Calculated properties

ZrReSi in P-62m was studied in r2SCAN meta-GGA, where its bulk elastic modulus equals 221 GPa.
Within r2SCAN meta-GGA, a (111)-oriented surface of cobalt rhodium beryllium silicide Co2Rh2Be3Si in P-4m2 (ISPIN = 1) is found to have a vacuum work function of 4.5 eV.